DFT results

Formula  Space group  System  Functional  Remark  Result  measured
LaIrGe3  I4mm  at 2 GPa  PBE  without LO-TO splitting  top zone-centre optical mode 254 cm^-1  -
Hf5Nb3C8  P4/mmm  -1.5% (100) biaxial strain  LDA  -  D(E) averaged from about 0.4 eV below to about 0.4 eV above E_F 0.247 states/eV per atom  -
ZrTiN2  R-3m  +1% (0001) biaxial strain  PBE  -  D(E) averaged from about 0.2 eV below to about 0.2 eV above E_F 0.386 states/eV per atom  -
AlB3N2Sb2  P3m1  -  vdW-DF-cx  -  theoretical bandgap 0.0 eV  -
Pd3Fe  C2/m  lattice fixed to that of Ni3Fe  PBEsol  -  D(E) averaged from about 0.2 eV below to about 0.2 eV above E_F 1.011 states/eV per atom; ⟨v_F⟩ 3.630 10⁵ m/s; spin polarization P close to the Fermi level -1.78 %; max. atomic spin moment m_s 2.463 μB  unstrained Pd3Fe (Cu3Au type, Pm-3m): ordered moment = 2.86 μB (for Fe)
SrLa  P-6m2  -  PBEsol  -  D(E) averaged from about 0.2 eV below to about 0.2 eV above E_F 1.692 states/eV per atom; ⟨v_F⟩ 2.312 10⁵ m/s; total-energy difference E − E_Cmmm -22.16 meV per atom  -
Sc2GaAlS6  R3  -  PBEsol  -  density ρ 3.283 g/cm^3; average nearest-neighbor distance 2.405 Å; unit-cell edge length a 6.291 Å; lattice parameter c 16.78 Å; mean distance between the sulfur site and the 4 closest atoms 2.509 Å  -
PbAl2HfO6  R32  -  r2SCAN  -  directional harmonic mean hole mass ⟨1/m_h*⟩⁻¹ 1.327 m0  -
Ga4Se3S  P3m1  -1% [1-100] uniaxial strain  HSE06@PBE  -  theoretical smallest valence-to-conduction band gap at the same k-point 1.725 eV  -
WSSe  P-3m1  -  GFN1-xTB (tight binding)  -  elastic stiffness coefficient c33 80.54 GPa; elastic stiffness coefficient c44 14.54 GPa; polycrystalline Poisson's ratio ν (Hill average) 0.232  -
Bi2RuFeO6  Cm  -  MACE-MPA-0 (machine-learned potential)  -  lowest optical phonon frequency at Γ (imaginary shown as negative) -41.79 cm^-1  -
Si3C  R3m  -3% [0001] uniaxial strain  r2SCAN  -  D(E) averaged from about 0.2 eV below to about 0.2 eV above E_F 0.131 states/eV per atom; uniaxial stress σ (positive in tension) -9.048 GPa  -
half-Heusler ZrCoBi  -  +3% (110) biaxial strain  r2SCAN  -  V/N 20 Å³ per atom  -
KV2O5  Pmmn  -  r2SCAN  -  max. atomic spin moment m_s 0.394 μB  -
W3Ge2Si4  Cm  under biaxial strain of +2.25% in the (100) plane, other dimensions fixed  r2SCAN  doubtful  D(E) averaged from about 0.2 eV below to about 0.2 eV above E_F 0.107 states/eV per atom; E(ε) − E(0) 23.36 meV per atom  -
NbCoCu  Imma  +0.8% (001) biaxial strain  PET-OMat-S (machine-learned potential)  -  V/N 13 Å³ per atom  -
paraelectric lithium niobate  R-3c  -3% (11-20) biaxial strain  PBE  -  out-of-plane strain normal to (11-20) 1.815 %  -
Mn2AuPd  Pmmm  -  PBE  -  density ρ 11.25 g/cm^3; average nearest-neighbor distance 2.723 Å; unit-cell edge length a 2.796 Å; lattice constant b 3.915 Å; lattice parameter c 5.571 Å; mean distance between the gold site and the 12 closest atoms 2.802 Å  -
Ti4N4SO  Cm  [001], [010] shear strain component = +2.25%  PET-OMat-S (machine-learned potential)  -  E(ε) − E(0) 0.495 meV per atom; shear stress σ_s 0.421 GPa  -
Ag2TaNbO6  R3  -  RPBE  -  bulk modulus K 120 GPa  -
TaNbRu2  P4/mmm  +1.5% biaxial strain in the (100) plane  PET-OMat-S (machine-learned potential)  -  V/N 16 Å³ per atom  -
Cu3In2AlO6  C2/m  at 3 gigapascals  PBE  -  V/N 13 Å³ per atom  -
indium nitride  -  -  HSE03  -  theoretical bandgap 0.4 eV  band gap = 0.7 eV (300 K, direct)
GeHf3O8  Pmmm  -  HSE06@PBE  -  theoretical bandgap 3.1 eV  -